First-principles data

Within DFT-r2SCAN, Sc₅As₄Se (No. 160) is found to have a theoretical VBM–CBM gap of 0.0 eV.